Calculated properties

Calculations on a cadmium atom occupying a tin lattice site in hexagonal La$_3$NiSn (space group P6$_3$/mmc) (1 out of 6) with PET-MAD-S 1.6 (machine-learned potential) yield a ΔE$_{sub}$ of 0.55 eV.

With HSE06, we obtain for In substituting for Ga (next to 8 Ga and 4 La) in LaScGa6 (space group P4/mmm) (1 in 24) a ΔE$_{sub}$ of 0.27 eV.